First-principles data

BaPbCaWO6 in I-4 / r2SCAN meta-GGA (remark: doubtful: the cell and its end members may not have kept one structure) / ΔH_mix relative to Ba₂CaWO₆ (I4/m) and Pb₂CaWO₆ (I4/m): 2.312 meV/atom